Simulation summary

Q: What does PBE+D3(BJ) give for a sheet of ZrTe2 (P-3m1) (1 layer)?
A: The avg. NN distance rNN is 2.898 Å, the distance between the outermost atomic planes is 3.662 Å and the length of lattice vector a is 3.890 Å.

Q: What does DFT (PBE) give for a (110)-oriented zinc-blende BP surface (11.3 Å film)?
A: The avg. NN distance rNN is 1.938 Å, the height difference between the highest and lowest nuclei in the film is 9.918 Å and the closest atom–atom distance is 1.896 Å.

Q: What does DFT-LDA give for a (11-20) slab of GaSb (about 8 Å thick, with As for the outermost Sb)?
A: The avg. NN distance rNN is 2.460 Å, the distance between the outermost atomic planes is 6.309 Å and the separation between a replacement atom and the closest atom in the rest of the thin film is 2.394 Å.

Task: estimate the DFT (PBEsol) result for a (11-20)-oriented ordered AlP0.5As0.5 surface (R3m, No. 160) (17.8 Å film).
Answer: avg. NN distance rNN 2.381 Å, height difference between the highest and lowest nuclei in the film 16.45 Å and closest atom–atom distance 2.323 Å

Task: estimate the DFT-LDA result for the (010) surface of GeSe2 (Fdd2) (15.5 Å film).
Answer: avg. NN distance rNN 2.364 Å, height difference between the highest and lowest nuclei in the film 14.49 Å and closest atom–atom distance 2.347 Å

Task: estimate the DFT (PBEsol) result for a (0001)-oriented hexagonal VSi2 surface (8.4 Å film).
Answer: avg. NN distance rNN 2.473 Å, height difference between the highest and lowest nuclei in the film 6.444 Å and closest atom–atom distance 2.429 Å

Q: What does DFT (PBEsol) give for a (10-10)-oriented Sc2InN3 surface (P-3m1, No. 164) (11.2 Å film)?
A: The avg. NN distance rNN is 2.118 Å, the height difference between the highest and lowest nuclei in the film is 10.06 Å and the closest atom–atom distance is 1.986 Å.

Task: estimate the DFT (PBEsol) result for the (111) surface of L12 TiZn3 (Pm-3m) (4.5 Å film).
Answer: avg. NN distance rNN 2.564 Å, height difference between the highest and lowest nuclei in the film 2.611 Å and closest atom–atom distance 2.561 Å

Q: What does DFT (PBEsol) give for a (10-10)-oriented α-HgS surface (8.3 Å film)?
A: The avg. NN distance rNN is 2.372 Å, the height difference between the highest and lowest nuclei in the film is 7.798 Å and the closest atom–atom distance is 2.335 Å.

Q: What does DFT (PBEsol) give for the (100) surface of NbPSe (Immm) (5.1 Å film)?
A: The avg. NN distance rNN is 2.432 Å, the height difference between the highest and lowest nuclei in the film is 4.138 Å and the closest atom–atom distance is 2.193 Å.

Task: estimate the DFT (PBE) result for the (110) surface of CrNbO4 (I41md) (9.4 Å film).
Answer: avg. NN distance rNN 1.900 Å, height difference between the highest and lowest nuclei in the film 9.034 Å and closest atom–atom distance 1.847 Å

Task: estimate the DFT (PBE) result for a (110)-oriented Na2CdPb surface (F-43m, No. 216) (8.0 Å film).
Answer: avg. NN distance rNN 3.173 Å, height difference between the highest and lowest nuclei in the film 7.526 Å and closest atom–atom distance 3.044 Å

Task: estimate the r2SCAN meta-GGA result for a (100)-oriented InGa2Sb3 surface (I-4m2, No. 119) (8.9 Å film).
Answer: avg. NN distance rNN 2.685 Å, height difference between the highest and lowest nuclei in the film 7.319 Å and closest atom–atom distance 2.633 Å

Q: What does r2SCAN+D3(BJ) give for a 2D form of NbMoS4 (Cm, No. 8) (1 layer)?
A: The avg. NN distance rNN is 2.422 Å, the distance between the outermost atomic planes is 3.110 Å, the length of lattice vector a is 3.271 Å and the cell parameter along the b axis is 5.671 Å.

Task: estimate the DFT (PBEsol) result for the (11-20) surface of Sn2STe (R-3m) (4.3 Å film).
Answer: avg. NN distance rNN 2.696 Å, height difference between the highest and lowest nuclei in the film 2.068 Å and closest atom–atom distance 2.612 Å

Task: estimate the PBE+D3(BJ) result for a sheet of 2H-LaBr2 (P63/mmc) (2 layers).
Answer: avg. NN distance rNN 3.037 Å, distance between the outermost atomic planes 10.73 Å and average interlayer spacing 6.881 Å

Task: estimate the DFT (PBE) result for a (100)-oriented TiWNi4 surface (C2/m, No. 12) (3.9 Å film).
Answer: avg. NN distance rNN 2.577 Å, height difference between the highest and lowest nuclei in the film 2.696 Å and closest atom–atom distance 2.571 Å

Task: estimate the DFT (PBE) result for a (11-20)-oriented TiMoN2 surface (P6_3/mmc, No. 194) (4.3 Å film).
Answer: avg. NN distance rNN 2.012 Å, height difference between the highest and lowest nuclei in the film 2.781 Å and closest atom–atom distance 1.930 Å

Task: estimate the DFT (PBEsol) result for a (11-20)-oriented ordered Ga0.75Al0.25As surface (R3m, No. 160) (6.0 Å film).
Answer: avg. NN distance rNN 2.442 Å, height difference between the highest and lowest nuclei in the film 4.485 Å and closest atom–atom distance 2.426 Å

Task: estimate the PBE+D3(BJ) result for a sheet of Sb2OS2 (P4/nmm) (2 layers).
Answer: avg. NN distance rNN 2.422 Å, distance between the outermost atomic planes 23.88 Å and average interlayer spacing 13.44 Å

Q: What does DFT (PBE) give for a (100)-oriented PtPdGeSi surface (Pmn2_1, No. 31) (7.2 Å film)?
A: The avg. NN distance rNN is 2.432 Å, the height difference between the highest and lowest nuclei in the film is 5.711 Å and the closest atom–atom distance is 2.383 Å.

Task: estimate the PBE+D3(BJ) result for a 2D form of W2MoS5Te (Cm, No. 8) (1 layer).
Answer: avg. NN distance rNN 2.437 Å, distance between the outermost atomic planes 3.580 Å, length of lattice vector a 3.217 Å and cell parameter along the b axis 16.60 Å

Task: estimate the DFT (PBEsol) result for a (001) slab of stishovite (SiO2) (P4_2/mnm, No. 136) (4.0 Å film).
Answer: avg. NN distance rNN 1.661 Å, height difference between the highest and lowest nuclei in the film 2.948 Å and closest atom–atom distance 1.636 Å

Task: estimate the DFT-LDA result for a (100)-oriented Li3Ga2AlO6 surface (C2/m, No. 12) (12.9 Å film).
Answer: avg. NN distance rNN 1.919 Å, height difference between the highest and lowest nuclei in the film 11.48 Å and closest atom–atom distance 1.746 Å

Task: estimate the DFT (PBEsol) result for a (100)-oriented CdBe4Se5 surface (I-4m2, No. 119) (7.4 Å film).
Answer: avg. NN distance rNN 2.222 Å, height difference between the highest and lowest nuclei in the film 6.405 Å and closest atom–atom distance 2.159 Å

Q: What does DFT (PBE) give for a (010)-oriented TaNb5P6 surface (Imm2, No. 44) (15.1 Å film)?
A: The avg. NN distance rNN is 2.499 Å, the height difference between the highest and lowest nuclei in the film is 13.40 Å and the closest atom–atom distance is 2.397 Å.

Q: What does DFT (PBEsol) give for a (11-20)-oriented ordered Ga0.5Al0.5N surface (P3m1, No. 156) (7.9 Å film)?
A: The avg. NN distance rNN is 1.862 Å, the height difference between the highest and lowest nuclei in the film is 6.407 Å and the closest atom–atom distance is 1.797 Å.

Task: estimate the DFT (PBE) result for the (010) surface of InGa2As3 (Imm2) (6.2 Å film).
Answer: avg. NN distance rNN 2.513 Å, height difference between the highest and lowest nuclei in the film 4.810 Å and closest atom–atom distance 2.482 Å

Task: estimate the DFT (PBEsol) result for a (100)-oriented ordered SrZr0.5Ti0.5O3 surface (I4/m, No. 87) (5.6 Å film).
Answer: avg. NN distance rNN 2.004 Å, height difference between the highest and lowest nuclei in the film 4.773 Å and closest atom–atom distance 1.770 Å

Task: estimate the DFT (PBEsol) result for the (100) surface of TiNbO4 (I-4m2) (7.8 Å film).
Answer: avg. NN distance rNN 1.877 Å, height difference between the highest and lowest nuclei in the film 6.195 Å and closest atom–atom distance 1.781 Å

Q: What does DFT (PBEsol) give for a (11-20)-oriented TiTaCN surface (R3m, No. 160) (7.7 Å film)?
A: The avg. NN distance rNN is 2.067 Å, the height difference between the highest and lowest nuclei in the film is 6.200 Å and the closest atom–atom distance is 1.993 Å.

Task: estimate the DFT (PBEsol) result for a (0001) film of CrSn2 (about 7 Å thick, with Mo for the outermost Cr).
Answer: avg. NN distance rNN 2.804 Å, distance between the outermost atomic planes 5.263 Å and separation between a replacement atom and the closest atom in the rest of the thin film 2.659 Å